Calculated properties

formula	space group	functional	formation energy [eV/atom]
Bi2MgO6Sn	P2_1/c, no. 14	DFT (r2SCAN)	-1.77
Al2C	P6_3/mmc, no. 194	DFT (r2SCAN)	-0.07
Sr16Cr7TiSb8O48	I4/m	r²SCAN+U	-2.65
GaGeMn	Immm, no. 71	DFT (r2SCAN)	-0.02
Al3Co4Ge	Im-3m, no. 229	DFT (r2SCAN)	-0.41
Pt31S32Zr	Imm2, no. 44	DFT (r2SCAN)	-0.56
Lu2Pt	Pnma, no. 62	DFT (r2SCAN)	-1.05
Sb4Se3Te3	R3m, no. 160	optB86b-vdW	-0.20